Simulation summary

Within DFT (r2SCAN), Ba substituting for Rb in CsRb2MgBr5 (Immm) (1 in 8) is found to have a calculated largest eigenvalue gap in the neighborhood of the Fermi level of 4.330 eV and a calculated HOMO-LUMO energy gap ΔE_HL of 0.000 eV. The (10-10) surface of Y4Zn3Sn (R-3m) (7.3 Å film) was studied in hybrid DFT (HSE06) (remark: doubtful: it includes the strain energy of another functional's geometry), where its specific surface energy equals 1.19 J/m^2. ScTi5Co6 (Immm) was studied in r2SCAN+rVV10, where its average DOS within approximately ±0.4 eV of the Fermi level equals 0.534 states/eV per atom, its spin polarisation near the Fermi level equals 61.12 % and its highest spin moment of any atom equals 1.365 Bohr magnetons. Within PET-OMat-S (machine-learned potential), a (001)-oriented Ni5SnAs2 surface (Immm) (5.6 Å film) is found to have a specific surface energy of 1.12 J/m^2.